Simulation summary

crystal  space group  system  method  remark  ionization energy [eV]
(1 1 0)-oriented lithium magnesium nitride surface  F-43m  film 3.5 angstroms in thickness  DFT (LDA)  -  3.63
plutonium triiodide  Cmcm  isolated sheet, 1 layer thick  LDA+U  -  6.19
Bi2Sb2Te3Se3  -  isolated sheet  PBEsol+D3  -  5.18
(0 1 0)-oriented In2Al3P3As2 surface  Cm  film 6.1 angstroms in thickness  hybrid DFT (HSE06)  -  5.83
BaScAuTe3  Cmcm  (110) surface, 12.5 Å film  HSEsol  doubtful: the cells may differ in a second way, such as a distortion that only some of them made, so their differences needn't come from the stated change  5.21
mercuric iodide  -  isolated sheet  SG4  -  6.32
Li2PdBr6  P-31m  sheet, 1 layer  TASK  -  7.61
InGa3Se4  Cm  isolated sheet, 2 ML  DFT (LDA)  doubtful  5.85
(1 1 0)-oriented YLuS3 surface  Cmcm  film 14.3 angstroms in thickness  r2SCAN+rVV10  -  5.57
InAlSbAs  P3m1  (11-20) surface, 17.3 Å film  DFT-PBEsol  -  4.83
(1 0 0)-oriented In5PAs2Sb2 surface  I-4m2  film 4.4 angstroms in thickness  hybrid DFT (HSE06)  -  5.04
(11-20)-oriented MgCuP surface  P63mc  film 7.9 angstroms in thickness  DFT-PBEsol  -  4.25
(0 0 1)-oriented calcium nitride fluoride surface  Fd-3m  film 9.9 angstroms in thickness  r2SCAN+D3(BJ)  -  2.94
CaPb2Br6  -  selenium incorporated on the bromine sublattice (SeBr) (next to 3 Pb) in a sheet, 1 out of 18  DFT (r2SCAN)  -  6.92
(11-20)-oriented InCrO2 surface  R-3m  film 9.0 angstroms in thickness  hybrid DFT (HSE06)  -  3.90
SnWMoS6  Cm  isolated sheet, 1 layer thick  HISS+SOC  -  6.44
HgVO3  P-1  isolated sheet, 1 layer thick  EV93  -  7.23
Nb3TeI7  P3m1  isolated sheet, 2 ML  r2SCAN+D3(BJ)  doubtful  4.34
Cs2PdH2  Pnnm  (001) surface, 13.6 Å film  DFT (r2SCAN)  -  2.93
(1 1 0)-oriented HgGeSb2 surface  I-42d  film 9.0 angstroms in thickness  r2SCAN+SOC  -  4.61
InCu3O2  Cmce  (110) surface, 11.4 Å film  r2SCAN+rVV10  -  4.44
(1 0 0)-oriented PbClI surface  P4/nmm  film 9.5 angstroms in thickness  DFT (LDA)  -  6.62
hexagonal La2O3  P-3m1  (10-11) surface, 11.8 Å film  HISS+SOC  -  3.11
MgBi2O4  C2/m  (010) surface, 6.7 Å film  DFT-PBEsol  -  5.41
(10-10)-oriented MgCdZnSe3 surface  P63mc  film 3.6 angstroms in thickness  hybrid DFT (HSE06)  -  6.23
(1 0 0)-oriented barium thioaluminate surface  I422  film 11.5 angstroms in thickness  HSEsol+SOC  -  6.85
ferruccite (sodium tetrafluoroborate)  Cmcm  (1 0 0)-oriented surface, film 3.4 angstroms in thickness  optB88-vdW  -  9.44
SrZnAsF  -  thin (100)-oriented layer, approx. thickness 8 Å, P instead of the outermost As  DFT (r2SCAN)  -  3.75
(0 0 1)-oriented PdNi4S8 surface  F-43m  film 4.7 angstroms in thickness  r2SCAN+rVV10  -  5.56
Mg3SnSe4  I-42m  (100) surface, 6.1 Å film  DFT (r2SCAN)  -  5.46
(1 0 0)-oriented SrInP surface  P4/nmm  film 4.3 angstroms in thickness  DFT-PBEsol  -  3.54
(1 1 0)-oriented TiRuO3 surface  P21/m  film 10.8 angstroms in thickness  DFT (r2SCAN)  -  4.98